{"compound": "intermetallic Rh4Pt5Zn(101) surface", "space_group": "No. 123", "system": "8.1 Å film", "method": "HISS", "remark": "doubtful: it includes the strain energy of another functional's geometry", "surface energy [J/m2]": 2.18}